## V_OH defect (one H inside an O vacancy) in amorphous InGaZnO₄, H attached to Zn (1.65 Å) and a second Zn (1.67 Å), 2.68 Å from the closest O, charge state q = +1
r²SCAN results
remark: a learned potential made the glass; this method's wavenumbers just missed their lab check
highest harmonic wavenumber of H: 1692 cm-1
Bader charge of H: -0.43 e